B2 YZn, +2% biaxial strain in the (001) plane by AM05 → density of states within about 0.2 eV of the Fermi level 1.110 states/eV per atom, mean Fermi velocity 2.963 10⁵ m/s, energy relative to the unstrained cell 5.083 meV/atom, mean in-plane stress, positive in tension 2.011 GPa